Calculations on Rh₂RuTa₃ [Imma] with DFT (r2SCAN) yield a Bader volume averaged over Ta sites of 13.7 Å³, a Bader volume averaged over Ru sites of 17.7 Å³ and a Bader volume averaged over Rh sites of 17.6 Å³.